First-principles data

compound & space group & case & functional & remark & result \\
\hline
TiSi2 & P3212 & Bi substituting for Si, 1 in 18 & HSE06 & - & D(E) averaged from about 0.4 eV below to about 0.4 eV above E_F 0.300 states/eV per atom \\
K2UO4 & I4/mmm & (001) surface, 13.2 Å film & HSE06 & - & surface energy γ 0.19 J/m^2 \\
La₂PtCuGe₄ & Amm2, orthorhombic & - & PET-MAD-S 1.6 (machine-learned potential) & - & atomic volume 20.6 Å³/atom \\
Ga₆N₂P₃As & P3m1, trigonal & substitutional Se impurity at the As site (SeAs), sublattice concentration 1/4 & PBEsol & doubtful & energy of substitution -0.14 eV \\
Np₂Pt₂In & P4/mbm, tetragonal & substitutional Hf impurity at the Np site (HfNp), sublattice concentration 1/12 & r²SCAN & not the ground state; doubtful: it includes the strain energy of another functional's geometry & energy of substitution -0.43 eV \\
ordered Sc₀.₆Ga₀.₄N & - & (001)-oriented film, roughly 8 Å in thickness, a {110} face of the cubic parent, outermost nitrogen substituted with phosphorus & MVS & - & D(E) averaged from about 0.2 eV below to about 0.2 eV above E_F 0.204 states/eV per atom \\
Tl₄InBr₅ & I4/m, tetragonal & (110) facet, thickness t = 14.6 Å & PBEsol & - & theoretical direct band gap 1.806 eV \\
MgFePO₅ & P1, triclinic & neutral H in an interstitial position (Hᵢ), 32-atom supercell, referenced to the pure elements & r²SCAN-L & doubtful: it includes the strain energy of another functional's geometry & defect formation energy -0.41 eV \\
La₂CoRhO₆ & R3̄, rhombohedral & (112̄0) facet, thickness t = 8.4 Å & HSE06 & - & largest local spin magnetic moment μ_spin 3.099 Bohr magnetons \\
K₃Ag₃Sb₂ & R3̄m, rhombohedral & - & LDA & - & atomic volume 27.9 Å³/atom \\
Cs₂TcCl₄I₂ & I4/mmm, tetragonal & neutral Cs vacancy (VCs), 36-atom supercell & rev-vdW-DF2 & - & D(E) averaged from about 0.4 eV below to about 0.4 eV above E_F 0.889 states/eV per atom \\
TiAl3-type Pd₃In & - & substitutional Hg impurity at the In site (HgIn), sublattice concentration 1/8 & BEEF-vdW & doubtful: it includes the strain energy of another functional's geometry & energy of substitution 1.40 eV \\
Ti2TaVN2 & P4mm & - & SevenNet-0 (machine-learned potential) & - & atomic volume 12.1 Å³/atom \\
MnNi₄Si₄Ge₂ & C2, monoclinic & - & r²SCAN+rVV10 & doubtful: it includes the strain energy of another functional's geometry & formation energy referenced to the I4̄2m phases of MnNi₄Ge₆ and MnNi₄Si₆ 4.803 meV/atom \\
YbNi₂Ge₂ & I4/mmm, tetragonal & (100) facet, thickness t = 4.0 Å & TASK & doubtful & D(E) averaged from about 0.2 eV below to about 0.2 eV above E_F 0.621 states/eV per atom \\
In₄Ga₃AlP₈ & Pm, monoclinic & neutral Ga vacancy (VGa) (site 2 of 3), 32-atom supercell, referenced to the pure elements & PET-OMat-S (machine-learned potential) & - & defect formation energy 3.99 eV \\